DFT results

Crystal & System & Method & Remark & Most stable defect charge state with the Fermi energy at the amorphous InGaZn4O7 valence-band edge [e] & Stable defect charge for the Fermi level at the bottom of the conduction band of amorphous InGaZn4O7 [e] \\
\hline
germanium on the zinc site with added hydrogen near the interface of a-Al2O3 on a-InGaZn4O7 & in the amorphous InGaZn4O7, 2.3 Å away from interface 1 & HISS & one site in one model; shallow levels aren't counted; includes a wider rearrangement of the stack; its depth differs with its charge & 3 & 1 \\
an O vacancy with added H near the interface of amorphous HfO2 on amorphous InGaZn4O7 & 0.1 Å into the amorphous InGaZn4O7 from interface 2 & TASK & one site in one model; shallow levels aren't counted; the passivant doesn't stay bonded at the defect; includes a wider rearrangement of the stack; its depth differs with its charge & 3 & 1 \\